With r2SCAN+rVV10, we obtain for 4H-niobium diselenide a density of 6.20 g/cm^3, an energy relative to the most stable decomposition products of -47 meV per atom, a cohesion energy of 5.07 eV atom⁻¹ and a N(EF) of 0.34 per eV per atom. Experimentally, NbSe2 (P-6m2) has a density of 6.28 g/cm³ (layered hexagonal).
With r2SCAN+rVV10, we obtain for Ti2VTeSe4 (P63/mmc) a density of 5.63 g/cm^3, an energy relative to the most stable decomposition products of 231 meV per atom, a cohesion energy of 4.45 eV atom⁻¹ and a N(EF) of 0.54 per eV per atom.
Calculations on gamma''-iron mononitride (double counting: fixed, bands: r2scan, kelvin: 600) with r2SCAN+DMFT at 600 K with a fixed double counting yield a DMFT magnetic-ion character of the band-edge states (lesser of the two edge values, 0 if there is no gap or a broad band defines it) of 0.00 %.
Calculations on CuMoTe2S6 (Pm) with r2SCAN+rVV10 yield a calculated band-gap energy of 0.00 eV.
With r2SCAN+rVV10, we obtain for Au2VSb (I4/mcm) a density of 12.28 g/cm^3, an energy relative to the most stable decomposition products of 262 meV per atom, a cohesion energy of 3.72 eV atom⁻¹ and a N(EF) of 0.63 per eV per atom.
Calculations on Pt4CuSb3 (platinum copper antimonide) (P4/mmm) with r2SCAN+rVV10 yield a formation energy per atom of -0.15 eV atom⁻¹.
Calculations on Ti2Mn4SnGe (titanium manganese tin germanide) (P4/mmm) with GGA-PBEsol yield a V/N of 13.0 Å^3/atom.
With r²SCAN, we obtain for Ta2MoFe6 (P-6m2) a max. atomic moment of 2.68 Bohr magnetons, a magnetic polarization J of 1.39 T, a magnitude of the spin polarisation P at the Fermi energy of 23 % and an energy advantage of parallel spin alignment over the best alternative arrangement of 10 meV per magnetic atom.
Calculations on Y2IrO5 (yttrium iridium oxide) (C2/c) with r²SCAN yield a max. atomic moment of 0.44 Bohr magnetons, a magnetic polarization J of 0.00 T and an energy advantage of parallel spin alignment over the best alternative arrangement of -2 meV per magnetic atom.
With r2SCAN+rVV10, we obtain for Si5O6N4H4 (I-4) a magnetic moment per atom of 0.00 μB/atom.
Calculations on K3NaCd2Bi2O (Immm) with r²SCAN yield a B0 of 24 GPa.
With r²SCAN, we obtain for the (110) surface of trirutile zinc antimonate an IP of 7.59 eV.
With HSE06, we obtain for Be5SiB2C (I-4m2) a calculated band-gap energy of 0.53 eV.
With r²SCAN, we obtain for BaFeTe3 (barium iron telluride) (Amm2) (remark: the magnetic order is undecided) a max. atomic moment of 2.92 Bohr magnetons, a magnetic polarization J of 0.00 T and a magnitude of the spin polarisation P at the Fermi energy of 0.00 %.
Calculations on NiCoSnS4 (nickel cobalt tin sulfide) (P1) with r2SCAN+rVV10 yield a density of 4.96 g/cm^3, an energy relative to the most stable decomposition products of 151 meV per atom and a cohesion energy of 4.06 eV atom⁻¹.
With r²SCAN, we obtain for BaMgMoO5 (barium magnesium molybdenum oxide) (P21/c) a calculated minimum direct band gap of 3.20 eV.
With r²SCAN, we obtain for InMoO3 (indium molybdenum oxide) (P-1) a G-modulus of 66 GPa and a Young's modulus E of 178 GPa.
With r²SCAN, we obtain for RhBF6 (P-1) a density of 3.64 g/cm^3, an energy relative to the most stable decomposition products of 11 meV per atom and a cohesion energy of 4.51 eV atom⁻¹.
Calculations on Mg8VO9 (P-3m1) with r²SCAN yield a B0 of 169 GPa.
With r²SCAN, we obtain for Cr5B4 (chromium boride) (P-4m2) (remark: the magnetic order is undecided) a magnetic moment per atom of 0.08 μB/atom.
With r2SCAN+rVV10, we obtain for Be3SbP4 (P21/m) a calculated minimum direct band gap of 0.34 eV.
With HSE06, we obtain for Sb(TeO3)Cl (R32) a calculated band-gap energy of 3.88 eV.
With the RPA on the volume (on r2SCAN's orbitals), we obtain for Mg5Te4S (I-4) a V0 (RPA) of 30.81 Å^3/atom.
Calculations on Nb (Pm-3n) (no spin) with r²SCAN yield a formation energy per atom of 0.10 eV atom⁻¹.
With r2SCAN+rVV10, we obtain for Sn3Te2S10 (C2/m) a V/N of 23.8 Å^3/atom.
With r2SCAN+rVV10, we obtain for Cu6InP3 (Pmm2) a density of 6.44 g/cm^3, an energy relative to the most stable decomposition products of 81 meV per atom, a cohesion energy of 3.87 eV atom⁻¹ and a N(EF) of 0.34 per eV per atom.
With r²SCAN, we obtain for AuAsO3 (Pnna) a G-modulus of 6 GPa and a Young's modulus E of 16 GPa.
With LDA, we obtain for LiFeN (Pmn21) a B0 of 122 GPa.
With r²SCAN, we obtain for the Fe-Al compound Fe7Al8 (Cmmm) a magnetic moment per atom of 0.09 μB/atom.
Calculations on ZrNO4 (P-1) with r2SCAN+rVV10 yield a calculated minimum direct band gap of 1.12 eV.
Calculations on the (10-12) surface of Y-Ni compound YNi2 (P63/mmc) (spin polarization neglected) with r²SCAN yield a vacuum work function of 2.99 eV.
Calculations on diamond-cubic Ge (Fd-3m) with HSE06 yield a calculated minimum direct band gap of 0.77 eV.